Calculated properties

rutile SnO2, Ti-for-Sn substitution, total magnetization (μB): 1 for q = +1, 0 for q = 0 / HISS (remark: such values missed their lab check) / vertical emission energy if radiative (electron capture at charge +1): 1.68 eV / vertical photoionization energy (hole release from charge +1): 2.37 eV
β-Si3N4 [P63/m], Tc on Si's site, net spin 1 μB at charge -2 and 0 μB at charge -3, in a metastable form at charge -2 / HISS (remark: one charge is never the lowest (negative U); such values missed their lab check) / emission width at 0 K (electron capture at charge -2): 0.52 eV / emission width at 0 K (hole capture at charge -3): 0.54 eV
SiHCl2 adsorbed on Si-terminated PtSi(011) (axes b < a < c) carrying 15.8 preadsorbed Si per nm², lateral cell area: 1.58 nm² / RPBE//rev-vdW-DF2 (remark: the same calculation in rev-vdW-DF2 missed its lab check on clean surfaces; the surface itself rearranges; the layer rearranges into a higher form than its reference, and a lower one may exist; the search may have missed a lower arrangement of the layer) / formation energy (against HCl(g), SiH4(g) and H2(g)): -1.78 eV / change in adsorption energy from the clean surface (positive if weaker): 0.13 eV
CuAl2 [#140], free-standing (101) slab, 1.12 nm thick,, 18 atomic layers thick, terminated on each side by Al 0.34 Å above the next Cu plane before relaxation, ordered top-side O adsorption at 4.3×10¹⁴ atoms/cm², [1-1-1] transport at 300 K / DFT-r2SCAN (remark: not checked against measurements) / ballistic conductance per width: 6.71 G₀/nm / ballistic conductance per cross-sectional area: 0.463 ×10¹⁵ S/m² / ratio to the bulk's ballistic conductance per area: 0.485 / ratio to the bulk's conductivity (at the same constant relaxation time): 0.257
water attack on the Si-O bond of Si(OH)3-OH, assisted by NH3, in aqueous solution, with 3 extra explicit water molecules and 1 M etchant, via an associative route / ωB97M-V/SMD//B3LYP-D4 (remark: this method missed its lab check) / gas-phase electronic part of the Gibbs energy barrier at 25 °C: -45.6 kJ/mol / continuum solvation part of the Gibbs energy barrier at 25 °C: 42.8 kJ/mol / zero-point part of the Gibbs energy barrier at 25 °C: 10.3 kJ/mol / thermal enthalpy part of the Gibbs energy barrier at 25 °C: -0.6 kJ/mol / entropic (-TΔS) part of the Gibbs energy barrier at 25 °C: 52.6 kJ/mol
Hf2Si2O5N2 (amorphous), reaction Hf-O + NH3 → Hf-NH2 + H-O of one molecule with one Hf-O bond, lowest identified by screening such bonds / r2SCAN+rVV10 (remark: this method missed its lab check on reaction energies; a learned potential made the glass; the search is unsure in glasses with a metal; the attacked bond doesn't fully break) / reaction energy (from the free gas and the empty glass, negative if favourable): -1.62 eV
near-interface W vacancy in the amorphous HfO2/monolayer WSe2 stack, 3.2 Å inside the 1L-WSe2 from interface 1, site with 6 bonds to Se / r2SCAN+rVV10 (remark: one site in one model; the carrier is trapped on other atoms nearby; the defect moves or rebonds away from this site; the same calculation in HSE06 missed its lab check) / transition level above valence band of monolayer WSe2 (+2/+1): 0.17 eV / transition level above valence band of monolayer WSe2 (+1/-1): 0.34 eV
O interstitial defect in amorphous InGaZnO4, cooling rate = 3 K/ps, mean across sites, EF at CBM, reservoir ½O2 / DFT-r2SCAN (remark: a learned potential made the glass; not checked against measurements, and a related check on crystals missed) / formation energy (charge -2): -0.84 eV
6-atom Mg nanocluster on bare Si-Co-Si-terminated CoSi2(111), best structure from the search, no reaction with the substrate / r2SCAN+rVV10 (remark: this method missed its lab check; a larger cell may hold a lower, longer shape) / binding energy per atom against isolated adatoms (positive if bound): -0.82 eV / energy to detach one atom as an isolated adatom: -1.20 eV / energy per atom relative to the bulk metal: -0.58 eV / binding energy per atom against free atoms (positive if bound): 2.39 eV / energy to split into adsorbed clusters of 4 and 2 atoms: -2.95 eV / energy to split into adsorbed clusters of 3 and 3 atoms: -3.19 eV
In-Ga-Zn oxide (amorphous, 1:3:2 metal atomic ratio), O atom (bonded to 1 Ga and 3 Zn at 1.87 to 2.19 Å), undefected host, quenched structure no. 8 / DFT-r2SCAN (remark: such values missed their lab check; a learned potential made the glass) / quadrupole coupling C_Q of ¹⁷O: -3.08 MHz / field-gradient asymmetry η: 0.61
InN, Hf-for-In substitution, defect charge +1, concentration 1e20 cm⁻³, carrier-phonon scattering not included / HSE06 (partly with r2SCAN force constants) + T-matrix and Boltzmann transport (remark: the same calculation in r2SCAN missed its lab check on dopants that give free carriers; the defect's scattering is probably a little low) / mean phonon-defect scattering rate from the force-constant change alone (0.5 THz): 0.0028 ns⁻¹ / mean phonon-defect scattering rate from the force-constant change alone (1 THz): 0.047 ns⁻¹ / mean phonon-defect scattering rate from the force-constant change alone (1.5 THz): 0.25 ns⁻¹ / mean phonon-defect scattering rate from the force-constant change alone (2 THz): 0.87 ns⁻¹ / mean phonon-defect scattering rate from the force-constant change alone (3 THz): 7.7 ns⁻¹ / mean phonon-defect scattering rate from the force-constant change alone (4 THz): 22 ns⁻¹
the reaction Si3H8* → SiH3SiHSiH3* + H* on Si-terminated MnP-type RhSi(011) (axes b < a < c) precovered with 10.1 F per nm², 1.58 nm² cell / rev-vdW-DF2 (remark: this method missed its lab check on clean surfaces' barriers; the surface itself rearranges; the layer rearranges into a lower form than its reference; the layer has a lower arrangement that the search missed; counts from the reactant's rearranged layer; the top may be too high, as its layer is in a higher form than the reactant's; may include a further rebuilding of the surface; DFT didn't follow the whole path) / activation barrier from the adsorbed reactant: 0.16 eV
sapphire (Al2O3), Ca-N pair (Ca_{Al}–N_{O}), charge -1, spin 1/2, about C1 symmetry, nucleus: O with 4 Al at 1.85 to 1.99 Å, 2.59 Å from the atom with the most spin / DFT-HSE06 / net p spin on the atom (in its PAW sphere): 0.032 electrons
aqueous Zr-O scission with HF2⁻ as the etching species (Zr(OH)3-OZr(OH)3 cluster for ZrO2), 6 additional explicit water molecules, 1 M etchant, pathway in which the metal first binds the incoming group / ωB97M-V/C-PCM//B3LYP-D4 (remark: this method missed its lab check; includes the metal's uptake of water; the metal may hold too few waters; forms with a further bridge, which can be much lower, were left out) / Gibbs energy of the product complex relative to the separated reactants (25 °C): -197.3 kJ/mol
clean W(110), C atom (bonded to H, 2 C and Mo; C-C 1.39 to 1.42 Å, C-Mo 2.42 Å; one of 5 alike) of intact adsorbed Mo(C6H6)2, surface coverage 0.88 nm⁻² / PBEsol ΔSCF on r2SCAN+rVV10 geometries (remark: its lab check passed, but had no case like this; partly dissociated, with a bond stretched by over 18%; a charge-transfer final state, so the main line may lie higher) / core-level C 1s binding energy (from the Fermi level, calibrated to one measured line): 285.08 eV
ZnTe, Cu-for-Zn substitution, total magnetization (μB): 1 for q = 0, 0 for q = -1 / DFT-HSE06 (remark: such values missed their lab check) / effective phonon energy (charge 0, along the 0/-1 configuration coordinate): 10 meV / relaxation energy (charge -1, from the geometry of charge 0): 0.09 eV / Huang Rhys factor (charge -1, from the geometry of charge 0): 6.3 / effective phonon energy (charge -1, along the 0/-1 configuration coordinate): 11 meV / emission width at 0 K (electron capture at charge 0): 0.10 eV